Simulation summary

Q: What does HSE06 on r²SCAN+rVV10 geometries give for layered hexagonal (held flat) ZnO with Sc on 12.5% of the cation sites and compensating vacancies on 6.25% of the cation sites (stress-free, one quasi-random Zn39Sc6O48 cell) (remark: not checked against measurements)?
A: The E_VBM − E_VBM(wurtzite), aligned at the anions is -0.12 eV and the conduction-band offset relative to the wurtzite phase, aligned at the anions is 0.03 eV.

Q: What does HSE06 on r²SCAN+rVV10 geometries give for halite-type AlN with yttrium replacing 8.33% of the host cations (σ = 0, single SQS configuration, Al44Y4N48) (remark: not checked against measurements)?
A: The E_VBM − E_VBM(wurtzite), aligned at the anions is 0.53 eV and the conduction-band offset relative to the wurtzite phase, aligned at the anions is 0.10 eV.

Q: What does HSE06 on r²SCAN+rVV10 geometries give for layered hexagonal (held flat) GaN with Zn on 8.33% of the cation sites and Sn on 8.33% of the cation sites (stress-free, one quasi-random Ga40Zn4Sn4N48 cell) (remark: not checked against measurements)?
A: The E_VBM − E_VBM(wurtzite), aligned at the anions is 0.27 eV and the conduction-band offset relative to the wurtzite phase, aligned at the anions is 0.11 eV.

Task: estimate the HSE06 on r²SCAN+rVV10 geometries result for Zr-doped rocksalt Zn0.67Mg0.33O with Zr on 4.17% of cation sites and charge-compensating cation vacancies on 4.17% (σ = 0, single SQS configuration, Zn28Mg16Zr2O48) (remark: not checked against measurements).
Answer: E_VBM − E_VBM(wurtzite), aligned at the anions 0.26 eV and conduction-band offset relative to the wurtzite phase, aligned at the anions 0.63 eV

Q: What does HSE06 on r²SCAN+rVV10 geometries give for zinc blende AlN with Be on 12.5% of the cation sites and Zr on 12.5% of the cation sites (stress-free, one quasi-random Al36Be6Zr6N48 cell) (remark: not checked against measurements)?
A: The E_VBM − E_VBM(wurtzite), aligned at the anions is -0.40 eV and the conduction-band offset relative to the wurtzite phase, aligned at the anions is -0.23 eV.

Q: What does HSE06 on r²SCAN+rVV10 geometries give for Mg/Hf co-doped rocksalt AlN with 12.5% Mg and 12.5% Hf on the cation sites (σ = 0, single SQS configuration, Al36Mg6Hf6N48) (remark: not checked against measurements)?
A: The E_VBM − E_VBM(wurtzite), aligned at the anions is 0.15 eV and the conduction-band offset relative to the wurtzite phase, aligned at the anions is -0.11 eV.

Q: What does HSE06 on r²SCAN+rVV10 geometries give for Zn/Sn co-doped rocksalt AlN with 25% Zn and 25% Sn on the cation sites (σ = 0, single SQS configuration, Al24Zn12Sn12N48) (remark: not checked against measurements)?
A: The E_VBM − E_VBM(wurtzite), aligned at the anions is -0.36 eV and the conduction-band offset relative to the wurtzite phase, aligned at the anions is 0.87 eV.

Task: estimate the HSE06 on r²SCAN+rVV10 geometries result for zinc blende AlN with Be on 12.5% of the cation sites and Ti on 12.5% of the cation sites (stress-free, one quasi-random Al36Be6Ti6N48 cell) (remark: not checked against measurements).
Answer: E_VBM − E_VBM(wurtzite), aligned at the anions -0.38 eV and conduction-band offset relative to the wurtzite phase, aligned at the anions 0.07 eV